Compound; Symmetry; System; Functional; Remark; Core-level Cd 3d binding-energy shift (relative to the perfect crystal) [eV]; Initial-state part of the Cd 3d shift (relative to the perfect crystal) [eV]; Final-state (screening) part of the Cd 3d shift (relative to the perfect crystal) [eV]
zinc-blende cadmium telluride; F-43m; point defect Zn_Cd, charge 0, atom: Cd with 4 Te at 2.84 to 2.85 Å, 4.6 Å from the defect; r2SCAN ΔSCF; such values missed their lab check, which had only other elements; 0.01; 0.00; 0.01